compound  symmetry  theory  result
LiIrTe2  R-3m  r2SCAN meta-GGA  crystal density 8.07 g cm⁻³; E_compound − E_competing phases 134 meV/atom
Pd6In2B  P-62m  r2SCAN meta-GGA  volume per atom 15.2 Å^3/atom